Simulation summary

When RuCuAl12 [Amm2, no. 38] is calculated with PET-OMat-S (machine-learned potential) (remark: without LO-TO splitting), the maximum zone-center phonon frequency (no LO-TO splitting) is 415 cm-1.
We ran DFT-PBE on PtNiSi [F-43m] and found that its DOS within ~0.2 eV of EF is 0.633 states/eV per atom and its mean Fermi speed is 6.451 10⁵ m/s.